Computed values

When a Zn atom (bonded to 4 O at 1.95 to 2.05 Å) in underdense amorphous InGaZnO4 of density 5.24 g/cm³ (non-defective cell, melt-quench realization 6) is calculated with LAK on r2SCAN geometries (remark: such values missed their lab check; a learned potential made the glass; the sign means little, as η is near 1), the nuclear quadrupole coupling constant C_Q of ⁶⁷Zn is 20.5 MHz.